Simulation summary

r²SCAN run on amorphous In-Ga-Zn-O (In:Ga:Zn = 5:1:3), O atom (neighbours Ga at 1.82 Å (which has 4 O), In at 2.11 Å (6 O), In at 2.30 Å (5 O); 3.31 Å from the defect) at an O vacancy holding one H (charge +1; as H on metal; the missing O was bonded to 4 In; nearest metals In at 2.0 Å, In at 2.0 Å, In at 2.3 Å, In at 3.6 Å and In at 3.6 Å) (remark: such values missed their lab check; a learned potential made the glass) finished: ¹⁷O quadrupolar coupling constant C_Q = 5.65 MHz, asymmetry parameter η of the electric field gradient tensor = 0.62
HSE06 on r²SCAN geometries run on a-InZnO (In:Zn = 2:1), O atom (bonded to 2 In and 1 Zn; 3.05 Å from the defect) at interstitial H (charge -1; as a hydroxyl; nearest metals Zn at 2.4 Å, In at 2.5 Å, Zn at 2.8 Å, Zn at 2.8 Å and Zn at 2.9 Å) (remark: such values missed their lab check; a learned potential made the glass; it may ionize in a larger cell; metals trap two of the electrons, and in HSE06 such forms are almost never as stable as charge +1; includes a lasting rearrangement of the glass) finished: ¹⁷O quadrupolar coupling constant C_Q = 4.46 MHz
LAK on r²SCAN geometries run on amorphous In-Ga-Zn-O (In:Ga:Zn = 1:4:1), O atom (bonded to 2 Ga and 1 Zn; 2.96 Å from the defect) at interstitial H (charge -1; as a hydroxyl; nearest metals Zn at 2.7 Å, In at 2.7 Å, In at 3.1 Å, Zn at 3.2 Å and Ga at 3.3 Å) (remark: such values missed their lab check; a learned potential made the glass; metals trap two of the electrons, and in HSE06 such forms are almost never as stable as charge +1) finished: ¹⁷O quadrupolar coupling constant C_Q = 4.50 MHz
HSE06 on r²SCAN geometries run on amorphous InGaZnO4 (a-InGaZnO4), O atom (bonded to 2 In and 2 Zn; 3.85 Å from the defect) at an O vacancy holding one H (charge -1; as H on metal; the missing O was bonded to 1 In, 1 Ga and 1 Zn; nearest metals Zn at 1.7 Å, In at 1.9 Å, Ga at 2.3 Å, Ga at 2.6 Å and Ga at 3.1 Å) (remark: such values missed their lab check; a learned potential made the glass; it may ionize in a larger cell; metals trap two of the electrons, and in HSE06 such forms are almost never as stable as charge +1) finished: ¹⁷O quadrupolar coupling constant C_Q = -1.77 MHz
LAK on r²SCAN geometries run on a-GaZnO (Ga:Zn = 1:1), O atom (bonded to 2 Ga and 1 Zn; to 2 Ga and 2 Zn without the defect; 1.90 Å from the defect) at interstitial H (charge +1; as a hydroxyl; nearest metals Zn at 2.5 Å, Ga at 2.5 Å, Zn at 2.5 Å, Zn at 2.6 Å and Ga at 2.8 Å) (remark: such values missed their lab check; a learned potential made the glass; includes a lasting rearrangement of the glass) finished: ¹⁷O quadrupolar coupling constant C_Q = 4.92 MHz
r²SCAN run on a-InGaO (In:Ga = 3:1), O atom (bonded to 3 In; to 4 In without the defect; 3.42 Å from the defect) at interstitial H (charge +1; as a hydroxyl; nearest metals In at 2.4 Å, In at 2.6 Å, Ga at 2.8 Å, In at 2.8 Å and In at 3.0 Å) (remark: such values missed their lab check; a learned potential made the glass; includes a lasting rearrangement of the glass) finished: ¹⁷O quadrupolar coupling constant C_Q = 4.57 MHz, asymmetry parameter η of the electric field gradient tensor = 0.67
r²SCAN run on a-InZnO (In:Zn = 1:3), O atom (bonded to 4 Zn; 3.28 Å from the defect) at an O vacancy holding two H (charge +2; as one H on metal and a hydroxyl; the missing O was bonded to 1 In and 3 Zn; nearest metals In at 1.9 Å, Zn at 2.2 Å, Zn at 2.2 Å, Zn at 2.3 Å and In at 3.3 Å) (remark: such values missed their lab check; a learned potential made the glass) finished: ¹⁷O quadrupolar coupling constant C_Q = 1.32 MHz, asymmetry parameter η of the electric field gradient tensor = 0.73
r²SCAN run on a-InGaO (In:Ga = 1:5), O atom (bonded to 2 In and 1 Ga at 1.81 to 2.11 Å), pristine structure from quench run 6 (remark: such values missed their lab check; a learned potential made the glass) finished: ¹⁷O quadrupolar coupling constant C_Q = 5.23 MHz, asymmetry parameter η of the electric field gradient tensor = 0.52
r²SCAN run on amorphous In-Ga-Zn oxide (In:Ga:Zn = 2:3:1), O atom (bonded to 1 In, 2 Ga and 1 Zn at 1.89 to 2.27 Å), defect-free, quenched sample 8 (remark: such values missed their lab check; a learned potential made the glass) finished: ¹⁷O quadrupolar coupling constant C_Q = 3.65 MHz, asymmetry parameter η of the electric field gradient tensor = 0.73
LAK on r²SCAN geometries run on amorphous Ga-Zn oxide (Ga:Zn = 1:2), O atom (neighbours Zn at 1.94 Å (which has 5 O), Ga at 1.96 Å (3 O), Zn at 2.02 Å (4 O), Zn at 2.13 Å (4 O); 2.02 Å from the defect) at an O vacancy holding one H (charge -1; as H on metal; the missing O was bonded to 1 Ga and 2 Zn; nearest metals Zn at 1.3 Å, Zn at 2.0 Å, Ga at 2.7 Å, Ga at 3.2 Å and Ga at 3.4 Å) (remark: such values missed their lab check; a learned potential made the glass; metals trap two of the electrons, and in HSE06 such forms are almost never as stable as charge +1) finished: ¹⁷O quadrupolar coupling constant C_Q = 1.46 MHz, asymmetry parameter η of the electric field gradient tensor = 0.30
r²SCAN run on a-InZnO (In:Zn = 1:1), O atom (bonded to 3 In and 1 Zn at 2.06 to 2.30 Å), pristine structure from quench run 6 (remark: such values missed their lab check; a learned potential made the glass) finished: ¹⁷O quadrupolar coupling constant C_Q = -1.86 MHz, asymmetry parameter η of the electric field gradient tensor = 0.56
HSE06 on r²SCAN geometries run on amorphous In-Ga-Zn-O (In:Ga:Zn = 1:3:2), O atom (bonded to 1 In, 1 Ga and 1 Zn; 3.31 Å from the defect) at an O vacancy (charge 0; the missing O was bonded to 1 In, 1 Ga and 2 Zn; nearest metals In at 1.5 Å, Zn at 1.8 Å, Ga at 2.0 Å, Zn at 2.5 Å and Ga at 3.6 Å) (remark: such values missed their lab check; a learned potential made the glass) finished: ¹⁷O quadrupolar coupling constant C_Q = 5.44 MHz
LAK on r²SCAN geometries run on amorphous In-Ga oxide (In:Ga = 1:2), O atom (bonded to 1 In and 2 Ga; 2.85 Å from the defect) at an O vacancy holding one H (charge -1; as H on metal; the missing O was bonded to 1 In and 3 Ga; nearest metals Ga at 1.7 Å, Ga at 1.9 Å, Ga at 2.2 Å, In at 2.5 Å and Ga at 3.4 Å) (remark: such values missed their lab check; a learned potential made the glass; it may ionize in a larger cell; metals trap two of the electrons, and in HSE06 such forms are almost never as stable as charge +1) finished: ¹⁷O quadrupolar coupling constant C_Q = 4.56 MHz
LAK on r²SCAN geometries run on amorphous In-Ga-Zn-O (In:Ga:Zn = 2:1:2), O atom (neighbours Ga at 1.89 Å (which has 5 O), Zn at 1.90 Å (4 O), Zn at 1.91 Å (5 O); 3.95 Å from the defect) at an O vacancy (charge 0; the missing O was bonded to 1 In and 3 Zn; nearest metals Zn at 1.5 Å, In at 1.9 Å, Zn at 2.3 Å, Zn at 2.5 Å and Zn at 3.7 Å) (remark: such values missed their lab check; a learned potential made the glass) finished: ¹⁷O quadrupolar coupling constant C_Q = 3.69 MHz, asymmetry parameter η of the electric field gradient tensor = 0.40
HSE06 on r²SCAN geometries run on amorphous Ga2O3 (a-Ga2O3), O atom (bonded to 3 Ga at 1.84 to 2.02 Å), pristine structure from quench run 5 (remark: such values missed their lab check; a learned potential made the glass) finished: ¹⁷O quadrupolar coupling constant C_Q = 5.99 MHz
LAK on r²SCAN geometries run on a-InGaO (In:Ga = 1:1), O atom (bonded to 1 In and 2 Ga; 2.75 Å from the defect) at an O vacancy holding one H (charge +1; as H on metal; the missing O was bonded to 2 In and 1 Ga; nearest metals Ga at 1.7 Å, In at 2.2 Å, In at 2.3 Å, In at 3.6 Å and In at 3.7 Å) (remark: such values missed their lab check; a learned potential made the glass) finished: ¹⁷O quadrupolar coupling constant C_Q = 5.60 MHz
HSE06 on r²SCAN geometries run on amorphous In-Ga-Zn-O (In:Ga:Zn = 5:1:6), O atom (bonded to 3 In and 1 Zn at 2.04 to 2.36 Å), pristine structure from quench run 7 (remark: such values missed their lab check; a learned potential made the glass; the sign means little, as η is near 1) finished: ¹⁷O quadrupolar coupling constant C_Q = -2.83 MHz
LAK on r²SCAN geometries run on amorphous In-Ga-Zn-O (In:Ga:Zn = 1:2:1), O atom (bonded to 2 Ga and 1 Zn; 3.86 Å from the defect) at interstitial H (charge -1; as a hydroxyl; nearest metals Ga at 2.4 Å, Ga at 2.4 Å, In at 2.8 Å, Ga at 2.9 Å and Ga at 3.0 Å) (remark: such values missed their lab check; a learned potential made the glass; it may ionize in a larger cell; metals trap two of the electrons, and in HSE06 such forms are almost never as stable as charge +1; includes a lasting rearrangement of the glass) finished: ¹⁷O quadrupolar coupling constant C_Q = 4.52 MHz
r²SCAN run on a-GaZnO (Ga:Zn = 5:1), O atom (bonded to 3 Ga; 2.87 Å from the defect) at an O vacancy (charge +2; the missing O was bonded to 2 Ga and 1 Zn; nearest metals Ga at 2.0 Å, Ga at 2.1 Å, Zn at 2.5 Å, Ga at 3.6 Å and Zn at 3.7 Å) (remark: such values missed their lab check; a learned potential made the glass) finished: ¹⁷O quadrupolar coupling constant C_Q = 4.67 MHz, asymmetry parameter η of the electric field gradient tensor = 0.63
LAK on r²SCAN geometries run on a-GaZnO (Ga:Zn = 2:1), O atom (neighbours Ga at 1.82 Å (which has 4 O), Ga at 1.86 Å (4 O), Zn at 1.96 Å (4 O); 3.9 Å from the defect) at an O vacancy with one H 2.3 Å away (charge -1; as H on metal; the missing O was bonded to 2 Ga and 1 Zn; the metals nearest to the vacant site are Zn at 1.2 Å, Ga at 1.7 Å, Ga at 2.5 Å, Ga at 3.0 Å and Ga at 3.1 Å) (remark: such values missed their lab check; a learned potential made the glass; metals trap two of the electrons) finished: ¹⁷O quadrupolar coupling constant C_Q = 3.66 MHz, asymmetry parameter η of the electric field gradient tensor = 0.44
HSE06 on r²SCAN geometries run on amorphous In-Ga-Zn-O (In:Ga:Zn = 1:3:6), O atom (bonded to 1 Ga and 2 Zn; 3.30 Å from the defect) at an O vacancy (charge 0; the missing O was bonded to 1 Ga and 3 Zn; nearest metals Ga at 1.6 Å, Zn at 1.7 Å, Zn at 1.8 Å, Zn at 2.7 Å and Zn at 3.0 Å) (remark: such values missed their lab check; a learned potential made the glass) finished: ¹⁷O quadrupolar coupling constant C_Q = 4.54 MHz
r²SCAN run on amorphous In-Ga-Zn oxide (In:Ga:Zn = 2:1:3), O atom (bonded to 1 Ga and 4 Zn; 2.95 Å from the defect) at an O vacancy (charge +2; the missing O was bonded to 1 In, 1 Ga and 2 Zn; nearest metals Zn at 2.1 Å, Zn at 2.3 Å, In at 2.4 Å, Ga at 2.4 Å and Zn at 3.3 Å) (remark: such values missed their lab check; a learned potential made the glass) finished: ¹⁷O quadrupolar coupling constant C_Q = -1.37 MHz, asymmetry parameter η of the electric field gradient tensor = 0.80
r²SCAN run on amorphous In-Ga-Zn-O (In:Ga:Zn = 3:1:1), O atom (bonded to 2 In and 1 Ga at 1.87 to 2.21 Å), pristine structure from quench run 6 (remark: such values missed their lab check; a learned potential made the glass) finished: ¹⁷O quadrupolar coupling constant C_Q = 3.61 MHz, asymmetry parameter η of the electric field gradient tensor = 0.47
HSE06 on r²SCAN geometries run on amorphous In-Ga-Zn-O (In:Ga:Zn = 1:1:2), O atom (bonded to 2 In and 2 Zn; 3.52 Å from the defect) at two interstitial H from a split H2 (charge 0; as one H on metal and a hydroxyl; the metals nearest to either H are Zn at 1.6 Å, Zn at 2.5 Å, In at 2.6 Å, In at 2.6 Å and In at 2.8 Å) (remark: such values missed their lab check; a learned potential made the glass) finished: ¹⁷O quadrupolar coupling constant C_Q = 2.27 MHz